First-principles data

1. InAl7N8 [Cm], Sc on In's site, an ordered alloy: r2SCAN with HSE06 band edges + a polaron self-interaction correction (remark: less sure for a partly filled d or f shell; a charge may not be stable; the host's gap may be too narrow) (0/+1) donor level above the valence band 0.09 eV, donor ionization energy (0/+1) 4.44 eV
2. am-InGaZnO<sub>4</sub> with a surface OH concentration of 6.9 per nm², surface O atom (bonded to H and Ga, and to Mo of the adsorbate; donating an H bond to O; 1.4 Å below the adsorbate-free surface's top heavy atom) beside the adsorbed product of the step O-MoF5* + H2O → O-MoF4(OH)* + HF (earlier: MoF6 binds at O-H and loses F as HF), areal coverage of 0.86 per square nanometer: r2SCAN on r2SCAN+rVV10 geometries (remark: one small patch, and a learned potential made the glass; the surface is metastable, as it has a lower form; the product may have lower forms) atoms-in-molecules (AIM) charge on O in the ground state -1.19 e, Bader charge of O with the core hole (hole charge included) -0.82 e
3. Ir(cod)Cp adsorbed on Ir(100), cod: 1,5-cyclooctadiene: optB88-vdW//rev-vdW-DF2 (remark: the same calculation in rev-vdW-DF2 missed its lab check) formation energy (against Ir(cod)Cp(g)) -1.71 eV, formation energy with Ir(s), CH<sub>4</sub>(g) and H<sub>2</sub>(g) as reference states 12.61 eV
4. amorphous SiO<sub>2</sub> with 4.1 nm⁻² Si-CH<sub>3</sub>, recoil ejection of Si(CH3) from the surface, Si(CH<sub>3</sub>) recoiling as a unit along the outward normal, bound to the surface by 3 Si–O bonds, its Si initially 2.25 Å below the uppermost atom, 1.45 nm² supercell at 0 K: RPBE on r2SCAN geometries (remark: not checked against measurements; a learned potential made the glass) neutral Si(CH<sub>3</sub>) removal energy at frozen geometry 13.93 eV
5. ordered Hf<sub>0.5</sub>Zr<sub>0.5</sub>O<sub>2</sub> [Pc], La–F defect pair (LaHf–FO), polar orthorhombic phase, Hf and Zr in alternate (001) planes, charge -1, spin 1/2, on the O site with 1 Hf and 2 Zr at a mean 2.11 Å, about C1 symmetry, nucleus: Hf with 7 O at 2.05 to 2.23 Å, 3.38 Å from the atom with the most spin: DD-PBE0 on HSE06 geometries N↑ − N↓ in the atom's Voronoi cell 0.017 electrons
6. Ga-Zn-O in the amorphous phase (Ga:Zn at. ratio 5:1), mean spectrum of 8 random O atoms, pristine structure from quench run 1, 1 eV line broadening, absolute energy scale set by the measured peak of ZnO: r2SCAN with a full core hole (remark: such values missed their lab check; a learned potential made the glass) O K-edge absorption onset at a cross section of 0.25 Mb 532.74 eV, center of gravity of the O K-edge absorption from 528 to 548 eV 538.81 eV, E<sub>peak</sub> of the O K-edge absorption (single peak) 534.8 eV
7. WC [P-6m2], free-standing 3.06 nm thick (11-20) film, 21 atomic layers, 300 K, current along [0001]: PBEsol + non-self-consistent spin-orbit coupling on rescaled r2SCAN geometries (remark: not checked against measurements; functionals differ widely on its moments) ballistic conductance per unit width at E − E<sub>F</sub> = -0.2 eV 12.0 G₀/nm, ballistic conductance per unit width at E − E<sub>F</sub> = -0.1 eV 12.0 G₀/nm, ballistic conductance per unit width at E − E<sub>F</sub> = +0.1 eV 13.0 G₀/nm, ballistic conductance per unit width at E − E<sub>F</sub> = +0.2 eV 12.7 G₀/nm
8. elementary step SiH<sub>2</sub>Cl<sub>2</sub>* → SiHCl<sub>2</sub>* + H* on tetragonal WSi<sub>2</sub>(112) (Si termination) with CO pre-adsorbed at 9.6 per nm², slab area 1.24 × 10⁻¹⁴ cm² per cell: harmonic transition-state theory on RPBE//rev-vdW-DF2 (remark: the surface itself rearranges; the layer rearranges into a lower form than its reference; the layer has a lower arrangement that the search missed; counts from the reactant's rearranged layer; the top may be too high, as its layer is in a higher form than the reactant's; the search may have missed a lower arrangement of the layer; may include a further rebuilding of the surface; the layer is metastable; only an estimate, as no saddle converged; the reactant is unbound in this method, so this means little) log10(k<sub>f</sub>/s⁻¹) at 200 °C -13.9, log10(k<sub>f</sub>/s⁻¹) at 300 °C -9.5, log10(k<sub>f</sub>/s⁻¹) at 400 °C -6.4
9. N vacancy near the pseudomorphic Al<sub>0.5</sub>Ga<sub>0.5</sub>N/GaN(0001) interface, 1.0 Å into the Al0.5Ga0.5N from interface 1, the Ga face, (0001), of GaN against Al0.5Ga0.5N, total charge +2, reaction: H in the N vacancy → the vacancy + H on a nearby anion: HISS (remark: one path at one site in one model; not checked against measurements) activation barrier in the forward direction 2.63 eV
10. diamond-cubic Ge [Fd-3m], Co on Ge's site, at the measured lattice, charge 0, spin 1/2, about C3v symmetry, nucleus: Ge with 1 Co at 2.38 Å and 3 Ge at 2.44 to 2.47 Å, 2.38 Å from the atom with the most spin, mean of 3 alike: hybrid DFT (HSE06) (remark: may be spin-contaminated; the isotropic part lacks core polarization) isotropic ⁷³Ge hyperfine constant 7.43 MHz, ⁷³Ge dipolar hyperfine constant T (A∥ = a<sub>iso</sub> + 2T) 8.09 MHz
11. zero-bias MIM junction of FE ZrO<sub>2</sub>(111) (Pca2_1) with Ru(0001) on both sides, 6 cation planes thick, hcp Ru strained to fit the film, abrupt single-domain model, polarization counted from cubic fluorite, with 1/2 O removed and 1/2 F added for each outermost cation at its top interface, at the top electrode: PBEsol with a finer k-mesh on r2SCAN+rVV10 geometries (remark: the same calculation in r2SCAN+rVV10 missed its lab check; includes any change in the interface's bonding) change in electron Schottky barrier height on polarization reversal (P away from minus toward the electrode) -0.29 eV
12. Ga-Zn-O in the amorphous phase (Ga:Zn at. ratio 1:5), O atom (neighbours Ga at 1.89 Å (which has 4 O), Zn at 1.97 Å (3 O), Zn at 2.06 Å (4 O), Zn at 2.28 Å (5 O); 2.22 Å from the defect) at an O vacancy (charge +2; the missing O was bonded to 4 Zn; nearest metals Zn at 2.1 Å, Zn at 2.4 Å, Zn at 2.6 Å, Zn at 3.0 Å and Ga at 3.2 Å), broadened by 1 eV, energy scale aligned to the experimental peak of ZnO: LAK with a full core hole on r2SCAN geometries (remark: such values missed their lab check; a learned potential made the glass; includes a lasting rearrangement of the glass) photon energy of the 5th of 5 absorption maxima at the oxygen K edge 545.3 eV
13. amorphous In<sub>2</sub>O<sub>3</sub> (a-In<sub>2</sub>O<sub>3</sub>), In atom (with a share of the trapped electrons; neighbours O at 2.13, 2.23, 2.27 and 2.31 Å; nearest metal In at 2.85 Å; 1.89 Å from the defect) at an O vacancy holding one H (charge -1; as H on metal; the missing O was bonded to 3 In; nearest metals In at 1.7 Å, In at 1.9 Å, In at 2.2 Å, In at 3.3 Å and In at 3.7 Å): HSE06 on r2SCAN geometries (remark: such values missed their lab check, which had only other elements; a learned potential made the glass; the structure isn't a minimum in HSE06; it may ionize in a larger cell; metals trap two of the electrons, and in HSE06 such forms are almost never as stable as charge +1) indium-115 quadrupolar coupling C_Q 220 MHz, quadrupole asymmetry parameter η 0.65
14. RuAl [Pm-3m], randomly placed Sb atoms on Al sites, 6.1 per 100 lattice sites, or 12% of the Al sites, atoms at rest, averaged over directions: r2SCAN + Kubo-Greenwood on PBEsol geometries residual resistivity ρ<sub>0</sub> 3.1 μΩ·cm, ratio of residual resistivity ρ<sub>0</sub> to defect content 0.51 μΩ cm per % of sites
15. Li/Ga co-doped zinc-blende ZnO (25% Li and 25% Ga, as fractions of cation sites), σ = 0, single SQS configuration, Zn<sub>24</sub>Li<sub>12</sub>Ga<sub>12</sub>O<sub>48</sub>: DFT (PBEsol) (remark: the same calculation in HSE06 missed its lab check) computed bandgap (counting any defect levels) 0.8 eV
16. non-crystalline Y<sub>2</sub>O<sub>3</sub>, one H2 molecule: PBE0-D3(BJ) on r2SCAN+rVV10 geometries (remark: not checked against measurements; a learned potential made the glass; for the intact gas, which may also react with the glass; in some cells counted from a lower form of the glass, or a lower path may be missing) median activation energy of permeability for 5 model cells (peak of the lowest-barrier path across the glass, gas-phase reference) 1.35 eV, migration barrier from the lowest-energy site to the highest saddle point on the most favorable path through the glass, median across 5 simulation cells 1.47 eV
17. wurtzite aluminum nitride, S–Ge defect pair (SN–GeAl), charge 0, atom: Ge with 3 N at 2.00 Å, 2 Al at 2.47 to 2.48 Å and 1 S at 2.49 Å, part of the defect: DFT (r2SCAN) QTAIM atomic charge of Ge in the ground state 0.85 e
18. dissociation of adsorbed SiH<sub>3</sub>CH<sub>3</sub> into adsorbed CH<sub>3</sub> and SiH<sub>3</sub> on the Si-terminated NbSi<sub>2</sub>(10-12) surface precovered with 13.7 silicon atoms per nm², slab area 1.53 × 10⁻¹⁴ cm² per cell: optB88-vdW//rev-vdW-DF2 (remark: not checked against measurements; the surface itself rearranges; the layer rearranges into a higher form than its reference, and a lower one may exist; the layer has a lower arrangement that the search missed) ΔE<sub>rxn</sub> (species adsorbed separately) -0.98 eV
19. loss of one H atom from adsorbed CH<sub>3</sub>CH(CH<sub>3</sub>)NC(CH)NCH(CH<sub>3</sub>)CH<sub>3</sub> to the Co/Si-terminated CoSi<sub>2</sub>(110) surface, leaving CH<sub>3</sub>CH(CH<sub>3</sub>)NC(C)NCH(CH<sub>3</sub>)CH<sub>3</sub>* and H*: optB88-vdW//rev-vdW-DF2 (remark: not checked against measurements) ΔE<sub>rxn</sub> (species adsorbed separately) -0.02 eV
20. amorphous oxide with a metal composition of In:Ga:Zn = 1:2:1, Ga atom (bonded to 5 O; 3.72 Å from the defect) at an O vacancy holding one H (charge -1; as H on metal; the missing O was bonded to 2 Ga and 1 Zn; nearest metals Ga at 1.4 Å, Ga at 2.1 Å, Zn at 2.6 Å, Ga at 2.9 Å and Ga at 3.1 Å): LAK on r2SCAN geometries (remark: such values missed their lab check; a learned potential made the glass; it may ionize in a larger cell; metals trap two of the electrons, and in HSE06 such forms are almost never as stable as charge +1; the sign means little, as η is near 1) NQCC C_Q for Ga-71 -8.5 MHz
21. zircon (ZrSiO<sub>4</sub>), N–Al defect pair (NO–AlSi), charge +3, spin 1/2, about C1 symmetry, nucleus: O with 1 Si at 1.63 Å and 2 Zr at 2.12 to 2.34 Å, 2.86 Å from the atom with the most spin: r2SCAN on HSE06 geometries ¹⁷O NQCC -2.78 MHz, N↑ − N↓ in the atom's Voronoi cell 0.011 electrons
22. bare w-ZnO(10-10), ordered monolayer of the alcohol C10H5F17O (R-OH → RO* + H*, R = 1H,1H,2H,2H-perfluorodecyl, H* on a surface anion): optB88-vdW on rev-vdW-DF2 geometries (remark: not checked against measurements; a small difference, which magnifies errors; at one density or more, protons moved, so the layer isn't quite the equation's product) reaction energy per additional molecule as coverage goes from 1.99 to 2.39 nm⁻² (negative if favourable) -2.0 eV, reaction energy per additional molecule as coverage goes from 2.39 to 2.98 nm⁻² (negative if favourable) -2.6 eV
23. the gas-phase protolysis MoH2(EtCp)2 + HI → MoH2(EtCp)I + EtCpH, EtCpH: 1-ethylcyclopentadiene: PBE0-D3(BJ)//ωB97X-D3(BJ) (remark: the same calculation in ωB97M-V missed its lab check on transition metals' reaction enthalpies) reaction enthalpy ΔH<sub>r</sub> (298 K) 126.7 kJ mol⁻¹
24. (100) face of bare copper, ordered monolayer of the thiol C6HF5S (R-SH → RS* + ½ H2, R = pentafluorophenyl), 2-molecule cell, 3.16 molecules/nm²: rev-vdW-DF2 (remark: without the metal adatoms that real thiolates bind) avg. no. of bonds to substrate 4 per molecule, average length of the bonds between the molecule's sulfur and surface copper 2.34 angstrom